Pb₂MgGeSe₃S (Pmm2, orthorhombic); DFT-r2SCAN; energy of mixing from Pb2MgGeS4 and Pb2MgGeSe4 in the Pmm2 structure: 7.142 meV/atom